Computed values

CsMnVF6 [P-31c]
functional: SevenNet-0 (machine-learned potential)
compression modulus: 22 GPa

BiHfMg [P4/nmm, No. 129]
functional: PBEsol
compression modulus: 70 GPa

rock-salt RbCl
functional: r2SCAN
compression modulus: 17 GPa
measured: bulk modulus = 15.6 GPa (rocksalt, 293 K)

Al$_{3}$Cu$_{2}$Pd [P4/mmm, No. 123]
functional: MACE-MPA-0 (machine-learned potential)
compression modulus: 128 GPa

ordered Zn$_{2}$Sn$_{0.5}$Ge$_{0.5}$O$_{4}$ [C2/m, No. 12]
functional: SevenNet-l3i5+D3(BJ) (machine-learned potential)
compression modulus: 155 GPa

Fe$_{2}$MnSi$_{3}$ [Cmmm, No. 65]
functional: PET-OMat-S (machine-learned potential)
compression modulus: 171 GPa

AgScLa$_{2}$ [I4/mmm, No. 139]
functional: PET-OMat-S (machine-learned potential)
compression modulus: 40 GPa

BaKSb [P$\bar{6}$2m, No. 189]
functional: PBEsol
compression modulus: 24 GPa